BaScSiF (P4/nmm), -0.75% biaxial strain in the (100) plane by HISS => average volume per atom 24.8 Å^3/atom
ScZrRuCo (P4mm), -2.4% biaxial strain in the (100) plane by DFT (PBEsol) => average volume per atom 15.3 Å^3/atom